DFT results

A neutral C vacancy in Hf2MoC3 (space group P-3m1) was studied in r2SCAN meta-GGA, where its vacancy-induced Δμ<sub>tot</sub> equals 0.00 μB. A neutral Bi vacancy (V<sub>Bi</sub>) in BiCaO<sub>6</sub>SrY (space group P2<sub>1</sub>, no. 4) was studied in r2SCAN meta-GGA, where its vacancy-induced Δμ<sub>tot</sub> equals 1 μB.